## zinc-blende GaP, Cd replacing Ga complexed with O replacing P (Cd(Ga)–O(P)), charge -1, spin 1/2, about C3v symmetry, nucleus: Ga with 1 O at 2.05 Å and 3 P at 2.38 to 2.40 Å, with the most spin, mean of 3 alike
r2SCAN on HSE06 geometries results
remark: this charge is never the stable one; probably depends on the cell's size
net spin on the atom (in its Voronoi cell): 0.100 electrons

## Ge dangling bond (backed by two Si and one Ge) with added SH near the interface of SiO2 on relaxed Si0.5Ge0.5(001), d_int = 0.9 Å (in Si₀.₅Ge₀.₅, from interface #1)
HSE06 hybrid DFT results
remark: one site in one model; shallow levels aren't counted; a lower structure may be missing
stable charge across the gap of Si0.5Ge0.5: 0.00 e

## wurtzite GaN (P63mc), P on N's site next to interstitial Li, charge +1
r2SCAN meta-GGA results
Bader charge of N (one atom 3.2 Å from the defect's centre): -1.66 e
Bader charge of Ga (one atom 3.3 Å from the defect's centre): 1.46 e
Bader charge of Ga (mean over 2 atoms 3.5 Å from the defect's centre): 1.59 e
Bader charge of N (one atom 3.9 Å from the defect's centre): -1.61 e

## fluorinated β-Ga₂O₃(010), θ(F) = 11.6 nm⁻², ligand transfer F* + SiBr(CH3)3 → Br* + SiF(CH3)3, which hands Br to a top Ga atom (originally bonded to 3 F and 2 O), 1.37 nm^2 surface supercell
rev-vdW-DF2//r2SCAN+rVV10 results
remark: not checked against measurements; the ligand ends on another atom; the surface is metastable, as it has a lower form
reaction energy (from the separated reactants to the separated products): -0.87 eV
desorption energy of the gaseous product: 0.35 eV

## T-phase (P42/nmc) Hf₀.₅Zr₀.₅O₂ (101) film with 6 layers of metal ions and vacuum on both sides, indexed on a 3.6 × 3.6 × 5.2 Å cell, Hf and Zr in alternate planes, bare, doped with 1 La for Hf and 1 F for O per 45 Å² cell, dopants in the middle layers
r2SCAN on r2SCAN+rVV10 geometries results
remark: not checked against measurements; the doped film is only metastable
solution energy (taking up hexagonal La2O3 and HF and giving off monoclinic HfO2 and H2O): -0.917 eV per La
magnitude of the change on doping in the vacuum-level step: 0.20 eV

## Mg-doped polar orthorhombic (Pca2_1) ZrO₂ with Mg on 3.12% of cation sites, compensating vacancies on 1.56% and uncompensated vacancies on 3.12% of the O sites, zero stress, one Zr₃₁MgO₆₁ SQS supercell, coherent switching path through the t-phase
r2SCAN meta-GGA results
remark: the same calculation in r2SCAN+rVV10 missed its lab check; real films switch at far lower fields
intrinsic coercive field from the path's steepest slope (forward): 6.6 MV/cm
intrinsic coercive field from the path's steepest slope (backward): 6.9 MV/cm

## InAlP2 (P-4m2) with Mg on 3.12% of the In sites (3.4×10²⁰ cm⁻³), ordered alloy, periodic array of neutral dopants, at the undoped r2SCAN lattice, no spin-orbit coupling
TASK on r2SCAN geometries results
remark: the same calculation in HSE06 missed its lab check
optical effective mass of the holes: 0.604 m_e
unscreened plasma energy: 0.881 eV

## V_N defect in the interface region of SiO₂ on GaN(11̄00), 1.7 Å into the GaN from interface 1, at a site bonded to 4 Ga, Fermi level at the VBM of GaN, against N2 molecules
HISS results
remark: one site in one model; the defect moves or rebonds away from this site; not checked against measurements
formation energy (charge +1): -0.51 eV